Within r2SCAN+rVV10, polar o-ZrO2 with 3.12% of the cations replaced by Be and 1.56% of the O sites left vacant as compensation ((001) film at -2% biaxial strain, one quasi-random Zr31BeO63 cell) is found to have an ECN(Be) of 3.0, a mean bond length around Be of 1.561 Å, an ECN(Zr) of 6.7, a mean bond length around Zr of 2.127 Å, an ECN(O) of 3.3 and a mean bond length around O of 2.100 Å.

Within r2SCAN+rVV10, anatase-phase TiO2 with 1 Be substituted for Ti and 2 H inserted interstitially in a cell of 16 formula units (lowest arrangement found, stress-free, space group P1) (remark: not checked against measurements) is found to have an effective co-ordination number of beryllium of 3, a greatest distance of any Be atom from its ideal site of 1.00 Å, a greatest distance of any O atom from its ideal site of 0.26 Å, a mean bond distance around H of 0.983 Å, a min. H bond length of 0.982 Å and an effective co-ordination number of hydrogen of 1.

a rocksalt MgO/BeO (110) superlattice (5 and 1 cation planes in turn, stress-free, space group Pm) was studied in r2SCAN+rVV10 (remark: not checked against measurements), where its effective co-ordination number of beryllium equals 3, its greatest distance of any Be atom from its ideal site equals 0.88 Å and its greatest distance of any O atom from its ideal site equals 0.26 Å.

Within r2SCAN+rVV10, tetragonal (P42/nmc) HfO2 with Be on 3.12% of the cation sites and compensating vacancies on 1.56% of the O sites (clamped to the polar phase's (001) plane at 0% biaxial strain, in its own lowest orientation, one quasi-random Hf31BeO63 cell) (remark: the tetragonal cell is distorted, and is tetragonal only on average) is found to have an ECN(Be) of 3.8, a mean bond length around Be of 1.659 Å, an ECN(Hf) of 6.4, a mean bond length around Hf of 2.125 Å, an ECN(O) of 3.2 and a mean bond length around O of 2.101 Å.